Computed values

| crystal | space group | theory | heat of formation [eV per atom] |
|---|---|---|---|
| AlSiAsTe | F-43m | HSE06 | -0.19 |
| LaCuSiTe4 | Cc | HSE06+D3 | -0.72 |
| Ba1 Ca1 S2 | C2/m | r2SCAN | -2.37 |
| HfTi7MnB18 | P6mm | r2SCAN | -1.02 |
| Hf1 Ru1 W1 | P3m1 | r2SCAN | -0.42 |
| As3 Co1 Mo2 | P6<sub>3</sub>/mmc | r²SCAN+rVV10 | -0.28 |
| F7 Fe1 Re1 | C2/m | r²SCAN+U+rVV10 | -2.39 |
| Co1 Nb4 Si1 Te4 | Ibam | r²SCAN+rVV10 | -0.57 |
| Ni3V2O8 | Cmce | r²SCAN+U | -1.90 |
| B2 Co2 O3 Se3 | P-1 | r²SCAN+rVV10 | -1.40 |
| As1 Fe1 O6 Y1 | P-1 | r²SCAN+U+rVV10 | -2.22 |
| LaF | P-3m1 | r2SCAN | -2.77 |